Simulation summary

With r2SCAN+SOC, we obtain for yttrium tin telluride (Y2SnTe4) in C2/m, monoclinic a spin splitting ΔE_VB of 0.00 meV, a VB spin-splitting coefficient α of 0.00 eV Å, a spin-splitting energy ΔE (CB) of 0.00 meV and a k-linear conduction-band spin-splitting coefficient of 0.00 eV Å. With r2SCAN+SOC, we obtain for potassium indium phosphide (KInP) in C2/m, monoclinic a spin splitting ΔE_VB of 0.00 meV, a VB spin-splitting coefficient α of 0.00 eV Å, a spin-splitting energy ΔE (CB) of 0.00 meV and a k-linear conduction-band spin-splitting coefficient of 0.00 eV Å. With r2SCAN+SOC, we obtain for Fr2Zn2Se3 in C2/m a spin splitting ΔE_VB of 0.00 meV, a VB spin-splitting coefficient α of 0.00 eV Å, a spin-splitting energy ΔE (CB) of 0.00 meV and a k-linear conduction-band spin-splitting coefficient of 0.00 eV Å. Calculations on C32H34N2O2S2 in P-1, triclinic with r2SCAN+SOC yield a spin splitting ΔE_VB of 0.00 meV, a VB spin-splitting coefficient α of 0.00 eV Å, a spin-splitting energy ΔE (CB) of 0.00 meV and a k-linear conduction-band spin-splitting coefficient of 0.00 eV Å. With r2SCAN+SOC, we obtain for Ag2PbGeF8 in P2/m a spin splitting ΔE_VB of 0.00 meV, a VB spin-splitting coefficient α of 0.00 eV Å, a spin-splitting energy ΔE (CB) of 0.00 meV and a k-linear conduction-band spin-splitting coefficient of 0.00 eV Å. Calculations on Ba4ZnTiTa2O12 in I4_1/amd, tetragonal with r2SCAN+SOC yield a spin splitting ΔE_VB of 0.00 meV, a VB spin-splitting coefficient α of 0.00 eV Å, a spin-splitting energy ΔE (CB) of 0.00 meV and a k-linear conduction-band spin-splitting coefficient of 0.00 eV Å. Calculations on beryllium monoxide in I4/m, tetragonal with r2SCAN+SOC yield a spin splitting ΔE_VB of 0.00 meV, a VB spin-splitting coefficient α of 0.00 eV Å, a spin-splitting energy ΔE (CB) of 0.00 meV and a k-linear conduction-band spin-splitting coefficient of 0.00 eV Å. Calculations on the Nb-Rh-Ga-Bi compound Nb2Rh2GaBi in I-42d, tetragonal with r2SCAN+SOC yield a spin splitting ΔE_VB of 0.00 meV, a VB spin-splitting coefficient α of 0.06 eV Å and a spin-splitting energy ΔE (CB) of 0.00 meV. Calculations on digallium pentatelluride in Cc, monoclinic with r2SCAN+SOC yield a spin splitting ΔE_VB of 100 meV, a VB spin-splitting coefficient α of 1.4 eV Å, a spin-splitting energy ΔE (CB) of 7 meV and a k-linear conduction-band spin-splitting coefficient of 0.22 eV Å. With r2SCAN+SOC, we obtain for Rb2CeBr6 in P21/c a spin splitting ΔE_VB of 0.00 meV, a VB spin-splitting coefficient α of 0.00 eV Å, a spin-splitting energy ΔE (CB) of 0.00 meV and a k-linear conduction-band spin-splitting coefficient of 0.00 eV Å. Calculations on barium lanthanum palladium oxide (BaLa2PdO5) in P4/mbm, tetragonal with r2SCAN+SOC yield a spin splitting ΔE_VB of 0.00 meV, a VB spin-splitting coefficient α of 0.00 eV Å, a spin-splitting energy ΔE (CB) of 0.00 meV and a k-linear conduction-band spin-splitting coefficient of 0.00 eV Å. Calculations on strontium bismuth gallium selenide (Sr2BiGaSe5) in Cmc2_1, orthorhombic with r2SCAN+SOC yield a spin splitting ΔE_VB of 25 meV, a spin-splitting energy ΔE (CB) of 5 meV and a k-linear conduction-band spin-splitting coefficient of 0.19 eV Å.